Simulation summary

## Sc4Pd5Ag in P4/mmm
r²SCAN results
DOS near EF (about ±0.2 eV): 0.531 states/eV per atom

## Pd2Pt2Sn, (100) film, film thickness ca. 9 Å, Miller indices {100} in the underlying tetragonal lattice, Co substitution at the outermost Pd positions
GGA-PBEsol results
DOS near EF (about ±0.2 eV): 1.034 states/eV per atom
spin polarization near the Fermi level: -52.55 %
largest local magnetic moment (spin contribution): 1.967 Bohr magnetons

## Hf2Ni2Zn3 (001) surface in C2/m, 11.6-Å-thick slab
TASK results
DOS near EF (about ±0.2 eV): 0.453 states/eV per atom

## TiTa2W2Mo4 in C2/m
HSE results
DOS near EF (about ±0.2 eV): 0.474 states/eV per atom

## Heusler YCu2In in Fm-3m, (110) surface, 4.6 Å film
r²SCAN results
remark: doubtful
DOS near EF (about ±0.2 eV): 0.473 states/eV per atom

## TaV5W4 (110) surface in P4/mmm, 8.7-Å-thick slab
r²SCAN results
DOS near EF (about ±0.2 eV): 0.933 states/eV per atom

## MoAs2 in Cmc21, (010) surface, 11.7 Å film
MS1 results
DOS near EF (about ±0.2 eV): 0.281 states/eV per atom

## CoScSi2Zr (010) surface in C2/m, 7.7-Å-thick slab
r²SCAN results
DOS near EF (about ±0.2 eV): 0.787 states/eV per atom